{"compound": "IrNi2Ge", "space_group": "P4/mmm", "system": "neutral H interstitial, 32-atom cell", "method": "r²SCAN", "DOS within ~0.4 eV of EF [states/eV per atom]": 0.722}
{"compound": "cubic PbSe₄Zn₃", "space_group": "Pm3̄m, no. 221", "method": "HSE", "DOS within ~0.4 eV of EF [states/eV per atom]": 0.138, "highest Γ-point phonon frequency of the simulation cell [cm-1]": 184.2}
{"compound": "rhombohedral InNi₃Se₂Sn", "space_group": "R3̄m, no. 166", "system": "Va_Se⁰, supercell of 28 atoms", "method": "r2SCAN+SOC", "DOS within ~0.4 eV of EF [states/eV per atom]": 0.552}
{"compound": "K2NbRuO6", "space_group": "Fm-3m", "method": "r²SCAN", "DOS within ~0.4 eV of EF [states/eV per atom]": 0.497}
{"compound": "SnPtS3Te", "space_group": "Cm", "system": "As substituting for Te (site 1 of 2), 1 in 4", "method": "r2SCAN+D3(BJ)", "DOS within ~0.4 eV of EF [states/eV per atom]": 0.180}
{"compound": "tetragonal FePt₁₄Ta", "space_group": "P4/mmm, no. 123", "system": "Fe_Pt⁰ (site 3 of 5), supercell of 32 atoms", "method": "r2SCAN+rVV10", "DOS within ~0.4 eV of EF [states/eV per atom]": 0.902, "degree of spin polarisation around EF [%]": -4.13, "total spin magnetic moment of the cell [μB]": 14.65, "maximum site-projected spin moment [μB]": 3.592}
{"compound": "Ba2YAg3Bi4", "space_group": "P-4m2", "system": "neutral H interstitial, 30-atom cell", "method": "r2SCAN+D3(BJ)", "DOS within ~0.4 eV of EF [states/eV per atom]": 0.313}
{"compound": "tetragonal Nb₅Te₄", "space_group": "I4/m, no. 87", "system": "Lu_Nb (7-fold site), 1 out of 15", "method": "r²SCAN", "remark": "doubtful: the cells may differ in a second way, such as a distortion that only some of them made, so their differences needn't come from the stated change", "DOS within ~0.4 eV of EF [states/eV per atom]": 0.425}
{"compound": "trigonal niobium disilicide", "space_group": "P3₁12, no. 151", "system": "Ti_Nb, 1 out of 9", "method": "r²SCAN", "DOS within ~0.4 eV of EF [states/eV per atom]": 0.297}
{"compound": "trigonal CuMo₇N₈", "space_group": "P3m1, no. 156", "system": "pair in the close arrangement", "method": "HSE", "DOS within ~0.4 eV of EF [states/eV per atom]": 0.258}
{"compound": "tetragonal CoSc₂Si₂", "space_group": "P4/mbm, no. 127", "system": "Va_Sc⁰, supercell of 30 atoms", "method": "GGA-PBEsol", "DOS within ~0.4 eV of EF [states/eV per atom]": 0.706}
{"compound": "MgAu14Al", "space_group": "P4/mmm", "method": "LDA", "DOS within ~0.4 eV of EF [states/eV per atom]": 0.315}
{"compound": "trigonal HfTe₆TiZr", "space_group": "P3m1, no. 156", "system": "Va_Hf⁰, supercell of 36 atoms", "method": "r2SCAN+SOC", "DOS within ~0.4 eV of EF [states/eV per atom]": 0.452}
{"compound": "orthorhombic NiSi₂Zr", "space_group": "Cmcm, no. 63", "system": "Co_Ni, 1 out of 8", "method": "r²SCAN", "DOS within ~0.4 eV of EF [states/eV per atom]": 0.239}
{"compound": "tetragonal AlCuV", "space_group": "P4/nmm, no. 129", "system": "Ta_V, 1 out of 8", "method": "r²SCAN", "DOS within ~0.4 eV of EF [states/eV per atom]": 0.533}
{"compound": "tetragonal Ni₂RuW", "space_group": "P4/mmm, no. 123", "method": "HSE", "DOS within ~0.4 eV of EF [states/eV per atom]": 0.509, "Hill-averaged shear modulus GH [GPa]": 137.9, "E_Hill [GPa]": 357.8, "c11 [GPa]": 434.1, "c12 [GPa]": 269.8, "c13 [GPa]": 210.7}